DFT results

[transition-state theory on HSE06-D3(BJ)//r2SCAN+rVV10] OH-terminated amorphous HfO2 (6.7 OH nm⁻²), reaction O-H* + HfCp(NMe2)3 → O-Hf(C5H5)(NMe2)2* + HNMe2 (HfCp(NMe2)3 = (cyclopentadienyl)tris(dimethylamido)hafnium) at a full inhibitor layer of 1,2,4-triazole (bound by triazole + OH* → C2H2N3* + H2O; 4.2 per nm²), 1.19 nm² cell, gas at 10 Pa (remark: not checked against measurements; a surface atom is drawn up, over an unknown barrier; from a constrained structure, not a true saddle; one patch of a glass that a learned potential made; with estimated vibrations): log10 of the site-normalized net reaction rate in s⁻¹ at 150 °C, with competing channels neglected = -26.8, log10 of the site-normalized net reaction rate in s⁻¹ at 250 °C, with competing channels neglected = -23.0, log10 of the site-normalized net reaction rate in s⁻¹ at 350 °C, with competing channels neglected = -20.5